DFT results

The Si_N defect in tetragonal Mo2N (I4_1/amd) was studied in RPBE on r²SCAN geometries (remark: not checked against measurements; the host's order may not be its lowest; the perfect host can distort, which makes this less sure; the ideal crystal is unstable in this method), where its solution energy (against bulk Si and N2) equals 3.28 eV.